First-principles data

1. alpha-potassium holmium double tungstate: DFT (r2SCAN) (remark: without LO-TO splitting) highest Γ-point phonon frequency 941 cm-1
2. monoclinic Zn2GeSiN4 (P21): DFT (r2SCAN) (remark: without LO-TO splitting) highest Γ-point phonon frequency 899 cm-1
3. stannite Cu2MnGeTe4: r²SCAN+rVV10 (remark: without LO-TO splitting) highest Γ-point phonon frequency 223 cm-1
4. tetragonal NaAlTe2 (I4/mcm): r²SCAN+rVV10 (remark: without LO-TO splitting) highest Γ-point phonon frequency 346 cm-1
5. orthorhombic Ag2ScAsSe4 (Imma): DFT (r2SCAN) (remark: has imaginary modes; without LO-TO splitting) highest Γ-point phonon frequency 249 cm-1
6. monoclinic Ag2CuF6 (P21/c): PBEsol+U (remark: without LO-TO splitting) highest Γ-point phonon frequency 494 cm-1
7. orthorhombic Ca3Pd4Ge4 (Immm): DFT (r2SCAN) (remark: without LO-TO splitting) highest Γ-point phonon frequency 254 cm-1
8. cubic MnSc2S4 (Fd-3m): DFT (r2SCAN) (remark: without LO-TO splitting) highest Γ-point phonon frequency 363 cm-1
9. tetragonal Ba2Cr3As2O2 (I4/mmm): DFT (r2SCAN) (remark: without LO-TO splitting) highest Γ-point phonon frequency 436 cm-1
10. Tl4HgI6 (P4/mnc): r²SCAN+rVV10 (remark: without LO-TO splitting) highest Γ-point phonon frequency 174 cm-1
11. cubic Cu7Al (Fm-3m): DFT (r2SCAN) (remark: without LO-TO splitting) highest Γ-point phonon frequency 319 cm-1
12. monoclinic Sr2ZnUO6 (P21/c): DFT (r2SCAN) (remark: without LO-TO splitting) highest Γ-point phonon frequency 734 cm-1